[r2SCAN+rVV10] tetragonal Cu₂S₄Ta (space group P-42m): N(E_F) with SOC = 0.44 per eV per atom, atomisation energy per atom including spin-orbit effects = 4.68 eV/atom
[r2SCAN] cubic SbTi₃ (space group Pm-3m): N(E_F) with SOC = 1.06 per eV per atom
[r2SCAN] tetragonal Ga₄IrRh₃Y₂ (space group P-4m2): N(E_F) with SOC = 0.44 per eV per atom
[r2SCAN] cubic Ge₆Hf₄Rh₇ (space group Im-3m): N(E_F) with SOC = 0.29 per eV per atom
[r2SCAN] trigonal IrPt₇Rh₄ (space group P-3m1): N(E_F) with SOC = 1.55 per eV per atom, atomisation energy per atom including spin-orbit effects = 5.27 eV/atom
[r2SCAN] CaMg5Sn2 (space group Immm): N(E_F) with SOC = 0.34 per eV per atom
[r2SCAN] monoclinic Pd₅Sb (space group C2/m): N(E_F) with SOC = 0.48 per eV per atom
[r2SCAN] LaIrPdP2 (space group P4/nmm): N(E_F) with SOC = 0.35 per eV per atom
[r2SCAN] tetragonal BCCoPu (space group P4/nmm): N(E_F) with SOC = 0.62 per eV per atom
[r2SCAN] orthorhombic S₄SbY₆ (space group Cmcm): N(E_F) with SOC = 0.57 per eV per atom
[r2SCAN+rVV10] monoclinic PtTe₂V (space group P2₁/c): N(E_F) with SOC = 0.38 per eV per atom
[r2SCAN] monoclinic Ir₂La₂Mg (space group C2/c): N(E_F) with SOC = 0.39 per eV per atom, atomisation energy per atom including spin-orbit effects = 5.10 eV/atom
[r2SCAN] orthorhombic Ag₂Au₂Ba₇ (space group Imm2): N(E_F) with SOC = 0.85 per eV per atom
[r2SCAN] AgAu (space group I41/amd): N(E_F) with SOC = 0.26 per eV per atom
[r2SCAN] hexagonal BiP₃Sc₄ (space group P6₃/mmc): N(E_F) with SOC = 0.29 per eV per atom
[r2SCAN] tetragonal AmCuOS (space group P4/nmm): N(E_F) with SOC = 0.63 per eV per atom
[r2SCAN] Nb14RuPt (space group Cmmm): N(E_F) with SOC = 0.85 per eV per atom, atomisation energy per atom including spin-orbit effects = 6.43 eV/atom
[r2SCAN] monoclinic Hf₃N₆Sc₂Y (space group C2/m): N(E_F) with SOC = 0.22 per eV per atom, atomisation energy per atom including spin-orbit effects = 6.95 eV/atom
[r2SCAN] tetragonal BiTiZr₂ (space group P4/mmm): N(E_F) with SOC = 0.56 per eV per atom
[r2SCAN] rhombohedral CuPd₂Pt₂ (space group R-3m): N(E_F) with SOC = 1.18 per eV per atom
[r2SCAN] tetragonal Au₃Ca₄Ge (space group I4/mmm): N(E_F) with SOC = 0.44 per eV per atom
[r2SCAN] cubic Al₂CuPt (space group Fm-3m): N(E_F) with SOC = 0.21 per eV per atom, atomisation energy per atom including spin-orbit effects = 4.74 eV/atom
[r2SCAN] Ti3V3Pt2 (space group R32): N(E_F) with SOC = 0.69 per eV per atom, atomisation energy per atom including spin-orbit effects = 5.38 eV/atom
[r2SCAN] hexagonal B₂Np (space group P6/mmm): N(E_F) with SOC = 0.62 per eV per atom